DFT results

We ran one-shot HSE06 on r2SCAN+rVV10 orbitals and geometries on a free-standing (101) film of 6 cation layers cut from rutile (P42/mnm) GeO2 (2×1 cell, with 2 NH3 taken up on each face per 46 Å² cell) (remark: not checked against measurements; sensitive to the arrangement of H) and found that its shift in bulk-based ionization potential from the bare-slab value (averaged over both surfaces) is -1.94 eV.
We ran DFT (PBEsol) on Ga randomly substituted for Al in scandium trialuminide (#221) (33% of Al sites, equivalent to 25.0 per 100 total lattice sites) and found that its typical d_NN(Ga–Ga) is 2.89 angstrom, its typical d_NN(Ga→Sc) is 2.84 angstrom, its typical d_NN(Ga→Al) is 2.85 angstrom, its typical d_NN(Sc–Sc) is 4.02 angstrom, its typical d_NN(Sc→Al) is 2.86 angstrom and its typical d_NN(Al–Al) is 2.85 angstrom.
When an O atom (bonded to 3 Al at 1.72 to 1.88 Å; 3.5 Å from the defect's centre; 2.8 Å into the amorphous Al2O3 from the interface) at a Ga dangling bond (backed by two As and one O) with added F (charge 0; at the interface) in a stack of Al2O3 on the cation-terminated (001) face of In0.5Ga0.5As is calculated with r2SCAN ΔSCF on HSE06 geometries (remark: atoms' shifts narrowly missed their lab check; one small model of the interface; the alloy is an ordered stand-in), the O 1s binding energy shift with respect to the same atom without the defect is -0.25 eV.
When a Ga atom (bonded to 4 O; 2.30 Å from the defect) at interstitial H (charge -1; as a hydroxyl; nearest metals Ga at 2.3 Å, Zn at 2.4 Å, Ga at 2.6 Å, Ga at 2.7 Å and Zn at 2.8 Å) in amorphous gallium-zinc oxide (1:2 Ga:Zn) is calculated with LAK on r2SCAN geometries (remark: such values missed their lab check; a learned potential made the glass; it may ionize in a larger cell; metals trap two of the electrons, and in HSE06 such forms are almost never as stable as charge +1), the ⁷¹Ga quadrupolar coupling constant C_Q is 10.3 MHz.
When the La(Al)–Zr(Al) complex in sapphire (aluminum oxide) (charge +2, spin 1/2, about C1 symmetry, nucleus: La with 11 O at 2.13 to 3.07 Å, part of the defect, 4.13 Å from the atom with the most spin) is calculated with DD-PBE0 on HSE06 geometries (remark: the isotropic part lacks core polarization), the ¹³⁹La isotropic hyperfine coupling constant is 57.0 MHz and the b(¹³⁹La) (A∥ = a_iso + 2b) is 43.0 MHz.
When an N vacancy with added H and F near the interface of Si3N4 on Si(001) (0.1 Å deep in Si, measured from interface 1) is calculated with r2SCAN meta-GGA (remark: one site in one model; this method missed its lab check), the relaxed Si-H bond length, charge +1 is 1.489 angstrom, the silicon–hydrogen harmonic stretching wavenumber, charge state +1 is 2158 cm-1, the anharmonic ν(Si-H), q = +1 is 2083 cm-1, the harmonic ν̃(Si–D) for defect charge +1 is 1553 cm-1 and the anharmonic Si–D stretching-mode wavenumber (q = +1) is 1514 cm-1.
We ran PBEsol on r2SCAN+rVV10 geometries on a slab model of the orthorhombic Pca21 ZrO2 (001) surface (free-standing, 6 cation layers) (polar axis ∥ c, adsorbate-free, P+ and P− faces refer to the as-cut slab) (remark: not checked against measurements; the film left that phase as it relaxed, and what it became depends on the search) and found that its slab energy in excess of the bulk crystal divided by the total area of both surfaces is 1.373 J m⁻² and its energy difference E − E_m (m: bulk monoclinic P21/c phase) is 433.6 meV per cation.
We ran r2SCAN meta-GGA on Be on Al's site next to interstitial H in wurtzite AlN (P63mc) (net spin 1 μB at charge -1 and 0 μB at charge -2) (remark: one charge is never the lowest (negative U); the pair isn't bound at some charges; such energies were too low in their lab check) and found that its vertical luminescence energy for conduction-band electron capture, initial defect charge -1 is 1.00 eV, its E_abs for electron photoemission to the conduction band from q = -2 (vertical) is 3.60 eV, its vertical emission energy for radiative hole capture at charge state -2 is 1.30 eV and its vertical photoionization energy for hole emission from charge state -1 is 3.91 eV.
When the decomposition of surface-bound CH3OH to surface-bound CH2OH and H on Rh(111) with 3.0 coadsorbed PF3 per nm² (slab area 1.01 × 10⁻¹⁴ cm² per cell) is calculated with optB88-vdW//rev-vdW-DF2 (remark: the same calculation in rev-vdW-DF2 missed its lab check on clean surfaces' barriers; any barrier to entering the layer is left out), the transition-state level on the energy profile, with the gas-phase reactant as zero is -0.08 eV.
When a surface Mo atom (bonded to 10 Mo, and to C of the adsorbate; level with the adsorbate-free surface's top heavy atom) beside intact adsorbed Hf(NEt2)4 on clean Mo(110) surface (surface coverage 0.65 nm⁻²) is calculated with r2SCAN+rVV10, the minimum Mo–Mo bond length is 2.66 angstrom, the longest Mo–Mo bond is 3.16 angstrom and the r(Mo_surf–C_ads) is 2.66 angstrom.
When one Cr atom on free-standing monolayer 1H-MoS2 with one S vacancy in the upper face, at 2% biaxial tension is calculated with RPBE on r2SCAN+rVV10 geometries (remark: not checked against measurements; the top is a crossing of two electronic states; assumes that the spin changes freely), the energy barrier for penetration through the sheet from above, measured from the landing site is 3.28 eV and the penetration barrier from below, relative to the landing site is 2.28 eV.
When the Ga(Hf)–La(Hf) complex in HZO (#7) (polar orthorhombic phase, Hf and Zr in alternate (001) planes, charge -1, spin 1/2, about C1 symmetry, nucleus: Ga with 4 O at 1.88 to 1.93 Å, part of the defect, 2.81 Å from the atom with the most spin) is calculated with HSE06 hybrid DFT (remark: this charge is never the stable one; the isotropic part lacks core polarization), the principal value of A(⁶⁹Ga) closest to zero is -38.8 MHz, the gallium-69 hyperfine parameter along the principal axis of second-strongest coupling is -39.2 MHz and the gallium-69 hyperfine parameter along the principal axis of strongest coupling is -41.2 MHz.
We ran r2SCAN+rVV10 on a 6-layer stack of MoS2 in AbA CaC AbA BcB AbA BcB stacking (sites lettered from the bottom, anions in capitals) (remark: not checked against measurements) and found that its mean electrostatic potential at the atomic positions in layer 5 referenced to that in layer 4 (bottom layer counted first) is 53.6 mV, its charge transfer (CT) in electrons from lower layer 4 to upper layer 5 is -1.79 ×10¹² cm⁻², its mean electrostatic potential at the atomic positions in layer 6 referenced to that in layer 5 (bottom layer counted first) is -61.2 mV and its charge transfer (CT) in electrons from lower layer 5 to upper layer 6 is 1.79 ×10¹² cm⁻².
We ran r2SCAN on r2SCAN+rVV10 geometries on a surface Cu atom (bonded to 9 Cu, and to C and Co of the adsorbate; 0.1 Å above the adsorbate-free surface's top heavy atom; one of 2 alike) beside the adsorbed product of the step CCTBA → CO* + C11H10Co2O5* (CCTBA dissociates at its Co-C bond) on bare Cu(111) (coverage 1.14 per nm²) (remark: the product may have lower forms) and found that its Q_Bader of Cu (ground state) is 0.07 e, its q_Bader(Cu) with the core hole (hole charge included) is 0.57 e and its difference between the highest and lowest initial-state Cu 2p3/2 shifts of like atoms is 0.07 eV.
When the Ru(Pb) defect in B1 lead(II) sulfide is calculated with r2SCAN+rVV10 with HSE06 band edges (remark: spin-orbit coupling matters here, and is left out; less sure for a partly filled d or f shell; this method missed its lab check), the (1+/0) donor level above the valence band is 0.58 eV and the (1+/0) donor level below the conduction band is 0.23 eV.
When a C atom (in C10H26MoN3O; bonded to 3 H and C; one of 6 alike) of the adsorbed product of the step O-Mo(NtBu)2(NMe2)* + H2O → O-Mo(NtBu)(NHtBu)(NMe2)(OH)* (earlier: Mo(NtBu)2(NMe2)2 binds at O-H and loses NMe2 as HNMe2) on (101)-oriented α-cristobalite SiO2 with a single-silanol surface concentration of 4.9 × 10¹⁴ cm⁻² (surface coverage 0.61 nm⁻²) is calculated with r2SCAN ΔSCF on r2SCAN+rVV10 geometries (remark: not checked against measurements; the product may have lower forms), the core-level C 1s binding-energy shift (relative to C bonded to 3 H and C in gaseous Mo(NtBu)2(NMe2)2) is 0.61 eV, the initial-state part of the C 1s shift (relative to C bonded to 3 H and C in gaseous Mo(NtBu)2(NMe2)2) is 0.96 eV and the final-state (screening) part of the C 1s shift (relative to C bonded to 3 H and C in gaseous Mo(NtBu)2(NMe2)2) is -0.35 eV.